Simulation summary

Q: What does RPBE on r²SCAN geometries give for V substituting for W in amorphous W50Si20N30 (mean value over the sites sampled) (remark: not checked against measurements; a learned potential made the glass; sites were chosen for an easy hop of the host's atom)?
A: The binding energy of the solute–V_W pair at neighbouring sites (positive = bound) is 0.06 eV and the activation energy of the vacancy hop relative to that of W itself (difference in barriers minus vacancy binding) is -0.22 eV.

Task: estimate the DFT (r2SCAN) result for V substituting for W in amorphous W36Si14N50 (mean value over the sites sampled) (remark: not checked against measurements; a learned potential made the glass; some hops differ from the host atom's; sites were chosen for an easy hop of the host's atom).
Answer: binding energy of the solute–V_W pair at neighbouring sites (positive = bound) -0.05 eV

Task: estimate the PBEsol on r²SCAN geometries result for Re_W in a-Ta40W35Si25 (mean value over the sites sampled) (remark: not checked against measurements; a learned potential made the glass; only 2 sites gave a value; sites were chosen for an easy hop of the host's atom).
Answer: binding energy of the solute–V_W pair at neighbouring sites (positive = bound) 0.06 eV, migration barrier into a neighboring W vacancy 1.52 eV and activation energy of the vacancy hop relative to that of W itself (difference in barriers minus vacancy binding) -0.03 eV

Task: estimate the PBEsol on r²SCAN geometries result for Mg_W in a-W39Si23N38 (mean value over the sites sampled) (remark: not checked against measurements; a learned potential made the glass; sites were chosen for an easy hop of the host's atom).
Answer: binding energy of the solute–V_W pair at neighbouring sites (positive = bound) 0.05 eV

Q: What does RPBE on r²SCAN geometries give for Ge on W's site in amorphous W2C (mean over sites) (remark: not checked against measurements; a learned potential made the glass; some hops differ from the host atom's; only 2 sites gave a value; sites were chosen for an easy hop of the host's atom)?
A: The binding energy of the solute–V_W pair at neighbouring sites (positive = bound) is -0.62 eV and the activation energy of the vacancy hop relative to that of W itself (difference in barriers minus vacancy binding) is 0.03 eV.

Q: What does DFT (r2SCAN) give for K_W in a-W50Si20N30 (mean value over the sites sampled) (remark: not checked against measurements; a learned potential made the glass; some hops differ from the host atom's; only 1 site gave a value; sites were chosen for an easy hop of the host's atom)?
A: The binding energy of the solute–V_W pair at neighbouring sites (positive = bound) is 0.92 eV.

Task: estimate the PBEsol on r²SCAN geometries result for Bi on W's site in amorphous Ni55W45 (mean over sites) (remark: not checked against measurements; a learned potential made the glass; only 1 site gave a value; sites were chosen for an easy hop of the host's atom).
Answer: binding energy of the solute–V_W pair at neighbouring sites (positive = bound) 1.05 eV